First-principles data

TaSi3Ge4 (space group P-4m2) / GFN1-xTB (tight binding) / second-order elastic constant C33: 128.0 GPa / second-order elastic constant C44: 7.55 GPa
InY2AlN4 (space group P-4m2) / r²SCAN / second-order elastic constant C33: 112.2 GPa / second-order elastic constant C44: 51.21 GPa / Poisson's ratio (Hill): 0.340 / longitudinal wave speed c_L in a polycrystal: 5.989 km/s / isotropic aggregate V_S: 2.949 km/s / θ_D from elastic constants: 400.4 K
Sn3Si2C (space group I-4m2) / PBE / second-order elastic constant C33: 108.1 GPa / second-order elastic constant C44: 50.84 GPa / Poisson's ratio (Hill): 0.239 / empirical-model Hv: 6.288 GPa / longitudinal wave speed c_L in a polycrystal: 4.989 km/s / isotropic aggregate V_S: 2.921 km/s
GeSi2C3 (space group P3m1) / PBEsol / second-order elastic constant C33: 508.0 GPa / second-order elastic constant C44: 150.6 GPa
6H-PbI2 (space group P3m1) / rVV10 / second-order elastic constant C33: 24.02 GPa / second-order elastic constant C44: 8.93 GPa / Poisson's ratio (Hill): 0.307 [experiment: PbI2 (CdI2 type, P-3m1): Poisson's ratio = 0.313 (298 K, Hill average from single-crystal constants, Brillouin scattering)]
SiGe (space group P3m1) / r²SCAN / second-order elastic constant C33: 205.6 GPa / second-order elastic constant C44: 49.72 GPa / Poisson's ratio (Hill): 0.203 / empirical-model Hv: 9.499 GPa / longitudinal wave speed c_L in a polycrystal: 6.560 km/s / isotropic aggregate V_S: 4.006 km/s
GeSi3 (space group P-4m2) / PBE / second-order elastic constant C33: 141.1 GPa / second-order elastic constant C44: 70.73 GPa
wurtzite CdTe (space group P63mc), Cmc21 symmetry before relaxation / r²SCAN / second-order elastic constant C33: 70.58 GPa / second-order elastic constant C44: 11.40 GPa / relative energy vs. the wurtzite polymorph: 0.00 meV/atom / Poisson's ratio (Hill): 0.349 / longitudinal wave speed c_L in a polycrystal: 3.220 km/s / isotropic aggregate V_S: 1.550 km/s [experiment: CdTe (F-43m): longitudinal speed of sound = 3.08 km/s; CdTe (zincblende, F-43m): Poisson's ratio = 0.41, transverse speed of sound = 1.7 km/s (300 K)]
Ga2SeS (space group P3m1) / PBE+D3(BJ) / second-order elastic constant C33: 35.90 GPa / second-order elastic constant C44: 10.65 GPa
SrCd2F6 (space group P-3m1) / PBEsol / second-order elastic constant C33: 132.5 GPa / second-order elastic constant C44: 40.02 GPa / Poisson's ratio (Hill): 0.357 / longitudinal wave speed c_L in a polycrystal: 4.854 km/s / isotropic aggregate V_S: 2.290 km/s / θ_D from elastic constants: 318.9 K
Pb6SnS7 (space group R-3) / PBE / second-order elastic constant C33: 79.11 GPa / second-order elastic constant C44: 43.85 GPa / Poisson's ratio (Hill): 0.257 / longitudinal wave speed c_L in a polycrystal: 3.680 km/s / isotropic aggregate V_S: 2.105 km/s / θ_D from elastic constants: 231.3 K
ScAlN2 (space group R-3m) / PBEsol / second-order elastic constant C33: 510.8 GPa / second-order elastic constant C44: 144.1 GPa
ScGa2AlO6 (space group R3) / PBE / second-order elastic constant C33: 296.1 GPa / second-order elastic constant C44: 77.57 GPa / Poisson's ratio (Hill): 0.301 / longitudinal wave speed c_L in a polycrystal: 7.826 km/s / isotropic aggregate V_S: 4.176 km/s / θ_D from elastic constants: 640.7 K
BN (space group P-6m2) / rev-vdW-DF2 / second-order elastic constant C33: 37.47 GPa / second-order elastic constant C44: 6.00 GPa
NiRu2 (space group P-3m1) / PBEsol / second-order elastic constant C33: 552.1 GPa / second-order elastic constant C44: 121.0 GPa / Poisson's ratio (Hill): 0.287 / longitudinal wave speed c_L in a polycrystal: 6.487 km/s / isotropic aggregate V_S: 3.548 km/s / θ_D from elastic constants: 506.6 K
hexagonal InGaO3 (space group P63/mmc) / PBEsol / second-order elastic constant C33: 278.1 GPa / second-order elastic constant C44: 92.45 GPa / Poisson's ratio (Hill): 0.320 / longitudinal wave speed c_L in a polycrystal: 6.567 km/s / isotropic aggregate V_S: 3.381 km/s / θ_D from elastic constants: 498.2 K